With r2SCANh, we obtain for GdCd$_{7}$Zn$_{8}$AsTe$_{7}$Se$_{8}$ (R3m) a crystal density of 5.54 g/cc and an energy relative to competing phases of 68 meV/atom.

Calculations on V$_{2}$W$_{8}$Mo$_{2}$O$_{35}$ (P1) with r2SCAN+rVV10 yield a crystal density of 6.26 g/cc, an energy relative to competing phases of 22 meV/atom and an energy of cohesion of 6.31 eV per atom.

Calculations on Ga$_{8}$O$_{11}$F$_{2}$ (C2/m) with r2SCAN+rVV10 yield a crystal density of 5.74 g/cc, an energy relative to competing phases of 26 meV/atom and an energy of cohesion of 4.91 eV per atom.

With r2SCAN, we obtain for MgMo$_{9}$Zn$_{7}$Al$_{18}$Ge (P1) a crystal density of 5.96 g/cc, an energy relative to competing phases of 35 meV/atom, an energy of cohesion of 3.92 eV per atom and a N(E$_{F}$) of 0.16 per eV per atom.

With r2SCAN+rVV10, we obtain for BaLuGaO4 (Pnma) a crystal density of 6.37 g/cc, an energy relative to competing phases of 59 meV/atom and an energy of cohesion of 6.03 eV per atom.

Calculations on Li$_{3}$BaCaPN$_{4}$ (P2$_{1}$) with r2SCAN yield a crystal density of 3.59 g/cc, an energy relative to competing phases of 15 meV/atom and an energy of cohesion of 4.10 eV per atom.

Calculations on K$_{3}$NdV$_{2}$O$_{8}$ (P2$_{1}$/m) with r2SCAN yield a crystal density of 3.69 g/cc and an energy relative to competing phases of -37 meV/atom.

With r2SCAN+rVV10, we obtain for Bi$_{2}$Se (P-3m1) a crystal density of 8.63 g/cc, an energy relative to competing phases of 13 meV/atom, an energy of cohesion of 2.83 eV per atom and a N(E$_{F}$) of 0.10 per eV per atom.

With r2SCAN, we obtain for CeZr$_{6}$Sn$_{16}$TcO$_{48}$ (P3) a crystal density of 6.48 g/cc, an energy relative to competing phases of 106 meV/atom and an energy of cohesion of 5.53 eV per atom.

Calculations on Si$_{2}$C (I-42d) with r2SCAN yield a crystal density of 2.68 g/cc, an energy relative to competing phases of 272 meV/atom and an energy of cohesion of 5.58 eV per atom.

With r2SCAN, we obtain for Cu$_{2}$Au$_{5}$ (C2/c) a crystal density of 16.50 g/cc, an energy relative to competing phases of 29 meV/atom, an energy of cohesion of 3.57 eV per atom and a N(E$_{F}$) of 0.29 per eV per atom.

Calculations on Be$_{3}$Ga$_{2}$Hf$_{3}$O$_{12}$ (Ia-3d) with r2SCAN yield a crystal density of 7.95 g/cc, an energy relative to competing phases of 62 meV/atom and an energy of cohesion of 6.58 eV per atom.